First-principles data

MgSc2InN (space group P4/mmm), neutral In-on-Sc antisite, 30-atom cell, from the pure elements; DFT-LDA (remark: doubtful: it includes the strain energy of another functional's geometry); defect formation enthalpy ΔH_f: 2.91 eV